Computed values

With r2SCAN, we obtain for wurtzite InN (space group P63mc) a lattice constant a of 3.548 Å and a lattice constant c of 5.722 Å. Measurements on it find a = 3.533, c = 5.692 Å. Calculations on Ta2AlC MAX phase (space group P63/mmc) with MS2 (remark: the same as without the splitting, since it is a metal in MS2) yield a highest phonon at Γ with LO-TO splitting of 685 cm⁻¹. With r2SCAN0, we obtain for NaSmP2S6 (space group P21/c) (on the r2SCAN structure) (remark: 4f levels left out) a calculated least direct gap of 4.84 eV. With AM05, we obtain for AgCs2F4 (space group Cmce) a spin moment of Ag of 0.52 μB.